KInO2 (R-3m)
functional: PBEsol
formation energy: -1.38 eV/atom

SrPdO3 (P63/mmc)
functional: SevenNet-0 (machine-learned potential)
formation energy: -1.36 eV/atom

BrI (Cmcm), started as Cmcm
functional: rev-vdW-DF2
formation energy: -0.39 eV/atom
expt.: BrI (Cmc21): formation enthalpy = -10.5 kJ/mol (298 K)

AgBi2Sb (Pmmm)
functional: PBEsol
formation energy: 0.15 eV/atom